DFT results

rubidium neodymium tetraphosphate in C2/c
functional: r2SCAN meta-GGA
E_f: -2.66 eV per atom

NdRe4Si2 in Pnnm
functional: r2SCAN meta-GGA
E_f: -0.49 eV per atom

Nb3AsTe3 in P63/m
functional: HSE06 hybrid DFT
theoretical E_gap with SO coupling: 0.00 eV

TlAg2IBr2 in P21/m
functional: r2SCAN+rVV10
average Bader volume per Tl atom: 32.7 Å^3
average Bader volume per Ag atom: 20.3 Å^3
average Bader volume per I atom: 42.5 Å^3
average Bader volume per Br atom: 33.0 Å^3

CsZnPS4 in P21/m
functional: r2SCAN+rVV10
shortest P–S bond length: 2.04 angstrom
shortest Zn–S bond length: 2.28 angstrom
shortest Cs–S bond length: 3.50 angstrom

Be2Te7Cl6 in Pnnm
functional: r2SCAN+rVV10
effective mass of electrons: 1.60 m0

EuV2O2F8 in P-1
functional: r2SCAN+rVV10
abs(C_Q) for O: 0.908 MHz
max. NQR freq. (O): 0.270 MHz

Rb2NaI3 in Immm
functional: r2SCAN+rVV10 shifted to the HSE06 gap
a-axis refractive index at 589 nm: 1.78
refractive index for 589 nm light polarised parallel to the b-axis: 1.78
n_c(589 nm): 1.79

Sr2Pt4Sn3Sb in P-4m2
functional: r2SCAN meta-GGA
E_f: -0.84 eV per atom

TbBO3 in Ama2
functional: r2SCAN meta-GGA
hole eff. mass (a direction): 0.74 m0
hole eff. mass (b direction): 3.7 m0
m*_h,∥c: 13 m0

TaMo2 in P-3m1
functional: r2SCAN meta-GGA
shortest Ta–Mo bond length: 2.75 angstrom
NN Mo–Mo separation: 2.76 angstrom

CrPd5Au2 in I4/mmm
functional: r2SCAN meta-GGA
site-projected magnetic moment of Cr: 3.63 Bohr magnetons
site-projected magnetic moment of Au: 0.04 Bohr magnetons

NiRhIn2 in P4/mmm
functional: r2SCAN meta-GGA
bare Drude plasma energy: 5.26 eV
unscreened plasma energy (minimum over polarisation directions): 5.10 eV
lowest plasmon frequency: 12.05 eV
Q_LSP (−ε′/ε″) at 633 nm: 0.10
solar absorptance of an opaque sample: 43 %
VLT (10 nm film): 38 %

K3Ce3ZrS8 in R-3m
functional: r2SCAN+rVV10
E_f: -2.07 eV per atom

BaZnMnF6 in P312
functional: r2SCAN+U
spontaneous magnetization: 0.40 T

Na2CeTeO6 in R-3
functional: r2SCAN shifted to the HSE06 gap
direct absorption onset at α = 1 μm⁻¹: 3.88 eV
theoretical absorption onset relative to the band gap: 0.19 eV
direct absorption onset at α = 10 μm⁻¹: 4.09 eV
α at 589 nm (direct transitions only): 0.00 per μm
maximum theoretical PV efficiency for a 0.5-micrometer-thick absorber (direct absorption only): 0.1 %